Within r2SCAN-D4//PBE0-D3(BJ), the gas-phase reaction Ru(Me-amd)3 + H2O → Ru(OH)(Me-amd)2 + HMe-amd (Me-amd: N,N'-dimethylacetamidinato) (remark: not checked against measurements) is found to have a reaction enthalpy ΔHr at T = 298 K of 94.6 kJ/mol.

the homogeneous gas-phase silylation step AlF3 + SiH2Cl2 → Al(SiHCl2)F2 + HF was studied in CCSD(T)//ωB97X-D3(BJ) (remark: not checked against measurements), where its enthalpy change of the reaction at 298 K equals 178.2 kJ/mol.

the gas-phase reaction Al(CH3CH(CH2)CH3)Cl2 → Al(CH3)Cl2 + CH3CHCH2 was studied in ωB97M-V//PBE0-D3(BJ) (remark: not checked against measurements), where its reaction enthalpy ΔrH at T = 298 K equals 80.0 kJ/mol.

the homogeneous gas-phase protolytic reaction between SiH(CH3)3 and HCl producing SiHCl(CH3)2 and CH4 was studied in PBE0-D3(BJ)//ωB97X-D3(BJ), where its enthalpy change of the reaction at 298 K equals -107.1 kJ/mol.